{"compound": "trigonal Nb6CN2", "space_group": "P-3m1", "system": "-1% (0001) biaxial strain", "method": "PBEsol", "strain energy [meV atom⁻¹]": 4.138, "average in-plane normal stress (+ tensile, − compressive) [GPa]": -4.636}
{"compound": "rhombohedral La2PbSnO6", "space_group": "R-3", "system": "uniaxially strained by +2.4% along [11-20]", "method": "MACE-MPA-0 (machine-learned potential)", "strain energy [meV atom⁻¹]": 3.484, "axial stress under uniaxial loading (tensile positive) [GPa]": 2.850}